formula	symmetry	system	theory	result
ordered YSc0.5In0.5N2	R3m	biaxially strained by -1.2% in the (11-20) plane	DFT-PBEsol	harmonic mean of the directional hole effective masses 0.420 mₑ; strain energy 4.691 meV/atom; average of the two in-plane principal stresses (tension taken as positive) -4.708 GPa
VAlCd4O8	P2/m	-	DFT (LDA)	computed Eg 0.39 eV